Simulation summary

Calculations on the BHF adsorbate on Rh(111) with rev-vdW-DF2 (remark: some starts fell apart, so it may be short-lived) yield a shortest B–Rh bond length between adsorbate and surface of 2.01 Å, a B-H bond length of the adsorbed species of 1.21 Å and a B-F bond length of the adsorbed species of 1.34 Å.